DFT results

compound	case	functional	remark	substitution energy E_sub, H on Si site, μ_H = ½ μ(H2, gas), μ_Si = μ(bulk Si) [eV]	energy change on moving the impurity to this site from an equivalent site 4.4 Å below the surface [eV]
one H atom replacing one Si atom 0.5 Å under the Si-terminated (112) face of MoSi2 in its tetragonal form	including vacancy formation, with H sitting at the side of the vacancy	r2SCAN+rVV10 on rescaled rev-vdW-DF2 geometries	the same calculation in rev-vdW-DF2 missed its lab check on pure metals	0.76	-1.67